Computed values

- magnesium monoxide, Ni interstitial migration, path: the lowest for long-range travel, charge +2: HSE06 hybrid DFT (remark: a rival form or path lies close; the supercell may bias an open shell's anisotropy; not checked against measurements) lowest principal value of the migration dipole tensor, P_saddle − ⟨P_ground⟩ with the ground state averaged over its orientations (positive when it dilates the lattice) -17.3 eV, second-largest eigenvalue of the migration dipole tensor P_sad − ⟨Pgs⟩, ground state averaged over its orientations, positive sign for dilation 8.7 eV, ΔP_max, largest principal elastic dipole of the transition state after subtracting the orientation-averaged ground-state dipole (positive for dilatation of the crystal) 9.9 eV